DFT results

At the HSE06 on r²SCAN geometries level, a Zn atom (bonded to 4 O; 3.93 Å from the defect) at an O vacancy (charge 0; the missing O was bonded to 1 Ga and 3 Zn; nearest metals Zn at 1.7 Å, Zn at 1.8 Å, Ga at 1.8 Å, Zn at 2.6 Å and In at 3.4 Å) in amorphous InGaZnO4 (remark: such values missed their lab check; a learned potential made the glass) shows a quadrupole coupling C_Q of ⁶⁷Zn of 15.7 MHz. According to PBEsol ΔSCF on r²SCAN+rVV10 geometries, a Mo atom (in ClMoO2; bonded to 2 O and Cl, and to 2 O of the surface) of the adsorbed product of the step MoO2Cl2 → MoO2Cl* + Cl* on pristine (-111) facet of m-HfO2 (surface coverage 0.76 nm⁻²) (remark: its lab check passed, but had no case like this; its calibration, in a metal, may not carry over; the product may have lower forms; less sure, as electrons probably drifted into a level that the hole pulls down; functionals disagree widely; less sure for a transition metal in a compound) has a core-level Mo 3d5/2 binding energy (from the vacuum level of the adsorbate-free surface, calibrated to one measured line) of 237.61 eV. At the r²SCAN + one-dimensional multiphonon theory with HSE06 coupling level, interstitial Ir in α-quartz SiO2 (space group P3221) (net spin 1 μB at charge 0 and 0 μB at charge -1) (remark: depends on where the coupling is taken; such values missed their lab check badly, and real capture can be far faster) shows a direct multiphonon capture cross-section at 300 K (electron capture at charge 0) of 7.1e-17 cm². At the RPBE//r²SCAN+rVV10 level, 2,2,6,6-tetramethyl-3,5-heptanedione (enol) adsorbed on clean (0001) surface of ruthenium (1.57 nm² supercell) (remark: not checked against measurements) shows a molecular adsorption energy (negative if bound) of 1.16 eV. At the transition-state theory on optB88-vdW//r²SCAN+rVV10 (no better than guessing on published processes) level, the initial uptake of HfCl4 after the inhibitor thiophene (100 Pa; a layer with a one-molecule gap in each cell wherever it stays) on bare Ru(0001) as against amorphous HfO2 with 6.7 × 10¹⁴ OH/cm² (precursor supplied at 10 Pa) (remark: r2SCAN+rVV10 missed its lab check on sticking probabilities; first steps on ideal surfaces, not a film's selectivity; one patch of a glass that a learned potential made; the limits are for a further step that takes 1 s or no time; this approach missed its lab check on selectivity; uptake on HfO2 may be too high; uptake on Ru(0001) may be too high) shows a lower limit of log10 of the uptake rate on Ru(0001) over that on HfO2 (350 °C) of -1.8 and a upper limit of log10 of the uptake rate on Ru(0001) over that on HfO2 (350 °C) of 0.0. At the rev-vdW-DF2//r²SCAN+rVV10 level, adsorbed AsH3 on amorphous Al2O3 at an OH coverage of 7.2 groups per nm² (0.90 intact molecules per nm²) (remark: not checked against measurements; one small patch, and a learned potential made the glass; the surface is metastable, as it has a lower form) shows an adsorption energy (negative if bound) of -0.34 eV. At the r²SCAN+rVV10 level, the etch step (*Ge)SiF3 → *GeF + SiF2(g) (SiF2 leaving; once the site has reacted with 2 F2; Ge in place of three of the site's Si neighbours) on Si(100)-(2×1), with one F on each dimer atom (1.18 nm² cell) (remark: the saddle may be that of another motion) shows a zero-point correction to the activation barrier of -0.08 eV. According to r²SCAN + T-matrix and Boltzmann transport, a Bi dopant on a C site in 3C-carborundum (+1 charge state, excluding phonon scattering by free carriers) (remark: this method missed its lab check on dopants that give free carriers; the defect's scattering is probably a little low) has a threshold defect concentration (lowering the lattice thermal conductivity at 300 K by 10%) of 1.9e+18 cm⁻³ and a threshold defect concentration (lowering the lattice thermal conductivity at 300 K by 50%) of 3.2e+19 cm⁻³. According to r²SCAN+rVV10, the reaction Mo(NtBu)2(NMe2)2 → Mo(NtBu)(NMe2)2* + NtBu* (Mo(NtBu)2(NMe2)2 = bis(tert-butylimido)bis(dimethylamido)molybdenum) at a full inhibitor layer of aniline (bound by aniline → C6H6N* + ½ H2; 2.6 per nm²), less one molecule per cell, on clean (110) surface of molybdenum (1.54 nm² supercell) has a reacting Mo-N distance at the transition state (shorter of two) of 1.85 Å, a reacting Mo-N distance at the transition state (longer of two) of 2.77 Å and a reacting Mo-Mo distance at the transition state of 2.84 Å. According to ωB97M-V//ωB97X-D3(BJ), the gas-phase ligand exchange Ru(C2H5)Cp(CO)2 + Al(CH3)3 → Ru(CH3)Cp(CO)2 + Al(C2H5)(CH3)2 (remark: not checked against measurements; a lower saddle may exist) has a transition-state enthalpy at 298 K (relative to the separated reactants, singlet path, step 1 of 2) of 115.4 kJ/mol. According to transition-state theory on rev-vdW-DF2//r²SCAN+rVV10, the reaction [C11H19O2]* + HfCp(NMe2)3 → NMe2* + [C11H19O2]Hf(C5H5)(NMe2)2 (HfCp(NMe2)3 = (cyclopentadienyl)tris(dimethylamido)hafnium) at a full inhibitor layer of 2,2,6,6-tetramethyl-3,5-heptanedione (enol) (bound by Hthd + NH2* → C11H19O2* + NH3; 1.7 per nm²) on amorphous Si3N4 with 4.3×10¹⁴ cm⁻² NH2 and 4.3×10¹⁴ cm⁻² NH (cell footprint 1.16 nm², gas pressure set to 10 Pa) (remark: not checked against measurements; from a constrained structure, not a true saddle; its edge-sharing tetrahedra may be unusually reactive; one patch of a glass that a learned potential made; the final products' energy is unknown; the slab has a lower form; with estimated vibrations) has a log10 of the net rate per site in s⁻¹, ignoring competing reactions (150 °C) of -88.7, a log10 of the net rate per site in s⁻¹, ignoring competing reactions (250 °C) of -72.6 and a log10 of the net rate per site in s⁻¹, ignoring competing reactions (350 °C) of -61.6. At the r²SCAN level, a Ga atom (bonded to 4 O; 3.94 Å from the defect) at an O vacancy holding one H (charge -1; as H on metal; the missing O was bonded to 2 In and 2 Zn; nearest metals Zn at 2.0 Å, Zn at 2.1 Å, In at 2.1 Å, In at 2.3 Å and In at 3.7 Å) in non-crystalline In–Ga–Zn oxide with [In]:[Ga]:[Zn] = 5:1:6 (remark: not checked against measurements; a learned potential made the glass; metals trap two of the electrons, and in HSE06 such forms are almost never as stable as charge +1; includes a lasting rearrangement of the glass; without the cell's charged background, about 0.2 eV higher per unit of positive charge; with the core hole its sign may differ) shows an initial-state Ga 1s binding-energy shift (relative to its element's mean in the defect-free film) of -0.35 eV and an initial-state Ga 1s binding-energy shift (relative to the same atom without the defect) of -0.19 eV. At the r²SCAN level, a Zr dopant on a Sc site in cubic scandium(III) oxide (space group Ia-3) (at the 8a Wyckoff position with 6 O nearest neighbours, average distance 2.12 Å) (remark: the spin is unsure) shows a unpaired electrons (charge +1) of 0.0, a unpaired electrons (charge 0) of 1 and a unpaired electrons (charge -1) of 0.0. According to PBEsol on r²SCAN+rVV10 geometries, a free-standing (112) film of 8 cation layers cut from tetragonal (P42/nmc) ZrO2 (indexed on a 3.6 × 3.6 × 5.2 Å cell, in-plane lattice relaxed, with areas as cut, bare) (remark: not checked against measurements; the film left that phase as it relaxed, and what it became depends on the search) has an excess energy per surface area (mean of both faces, relative to the crystal) of 1.161 J/m², an energy relative to the bulk monoclinic (P21/c) phase of 413.6 meV per cation and a magnitude of the difference between its faces' vacuum levels of 0.00 eV. At the ωB97X-D3(BJ) level, the transition state of the gas-phase oxidative addition RhCp(CO) + CH4 → RhH(CH3)Cp(CO) (2-step reaction in the singlet state, step 2) shows a magnitude of the imaginary frequency of 844 cm-1 and a total Hirshfeld charge on the first reactant's atoms of 0.05 e. At the transition-state theory on rev-vdW-DF2//r²SCAN+rVV10 level, tricarbonyl(trimethylenemethane)ruthenium adsorbed on a full inhibitor layer of acetic acid (bound by AcOH + OH* → C2H3O2* + H2O; 3.8 per nm²), less one molecule per cell, on disordered RuO2 layer on Ru(0001), with 3.8 OH per nm² (a model of ruthenium's native oxide) (1.57 nm² cell, gas at 10 Pa) (remark: not checked against measurements; its electronic state is in doubt; one patch of a glass that a learned potential made; the reference layer relaxed to a lower form; with estimated vibrations) shows a log10 of the equilibrium fractional coverage by the intact molecule, ignoring reactions (250 °C) of -8.6.